DFT results

Compound & Symmetry & System & Method & Remark & Result \\
\hline
Re8 Sc1 U3 & No. 156 & - & MACE-MPA-0 (machine-learned potential) & - & highest zone-center phonon frequency of the computed cell 240.7 cm^-1 \\
Pb8 S3 Se6 Sn2 Te1 & No. 6 & - & DFT-PBEsol & - & E$_{mix}$ (ref. Pb$_{4}$SnSe$_{3}$Te$_{2}$ and Pb$_{4}$SnSe$_{3}$S$_{2}$, both R3m) 7.698 meV/atom \\
O3 Sn2 Zn1 & No. 31 & 2D form, thickness of 2 layers & r2SCAN+D3(BJ) & - & calculated minimum direct band gap 2.278 eV \\
ZrTiN & C2/m & (010) surface, 4.7 Å film & DFT-PBEsol & - & electronic density of states near the Fermi level (within about 0.2 eV) 0.736 states/eV per atom \\
stannite-type Cu$_{2}$HgSnS$_{4}$ & - & Au$_\text{Hg}$ defect, 1 of 4 replaced & DFT-PBEsol & - & substitutional energy 0.61 eV \\
MgMoN2 & P63/mmc & Sr substituting for Mg, 1 in 8 & DFT-HSE06 & - & substitutional energy 2.82 eV \\
Al6 As7 Ga1 & No. 146 & neutral V$_\text{Al}$ defect (site 1 of 2), 56-site supercell & DFT-PBEsol & doubtful: the moment doesn't fit the electron count, so bands are partly filled on this k-mesh & net spin magnetic moment per cell 0.686 μB; largest atomic spin magnetic moment 0.144 μB \\
(11$\bar{2}$0) Al1 C1 O1 Y1 surface & No. 186 & d$_{slab}$ = 8.6 Å & N12-SX & - & valence band maximum below the vacuum level 3.56 eV \\
Mg5Bi & R32 & (10-10) surface, 9.6 Å film & DFT-HSE06 & doubtful: it includes the strain energy of another functional's geometry & γ$_{surf}$ 0.58 J/m² \\
4Hb-TaS2 & P63/mmc & Sn substituting for Ta (site 2 of 2), 1 in 12 & r2SCAN+D3(BJ) & - & substitutional energy 4.35 eV \\
Ta3TiV6W2 & R3m & - & DFT-r2SCAN & - & volume 15.4 Å3/atom \\
Al1 Fe1 Mn1 & No. 129 & - & DFT-PBEsol & - & v$_{t}$ (polycrystal) 4.063 km s⁻¹; θ$_{D}$ from the mean sound velocity 595.5 K \\
GdCoB2 & Cc & - & BEEF-vdW & doubtful: it includes the strain energy of another functional's geometry & enthalpy of formation -0.26 eV per atom \\
(100) Bi1 Mg8 surface & No. 139 & d$_{slab}$ = 19.4 Å & r2SCAN+SOC & - & work function φ 3.51 eV \\
Ca1 O6 Pb1 Sn2 & No. 38 & neutral V$_\text{O}$ defect (site 2 of 4), 30-site supercell & DFT-HSE06 & - & maximum host-atom displacement 0.521 angstrom \\
KNaLi4Ag2I8 & Cm & - & DFT-r2SCAN & - & volume 37.5 Å3/atom \\